First-principles data

With LDA (VWN), we obtain for rocksalt NTi a density of states within about 0.4 eV of the Fermi level of 0.422 states/eV per atom.
With SOGGA, we obtain for Co substituting for Fe in FeAlGe [P42/mmc] (1 in 8) a density of states within about 0.4 eV of the Fermi level of 0.679 states/eV per atom.
With HSE, we obtain for As substituting for Si (8-fold site) in Hf5Si4 [P63/mcm] (12.5% As) a density of states within about 0.4 eV of the Fermi level of 0.304 states/eV per atom.
With rev-vdW-DF2, we obtain for 4Hc-TaSe2 [P63mc] a density of states within about 0.4 eV of the Fermi level of 0.679 states/eV per atom.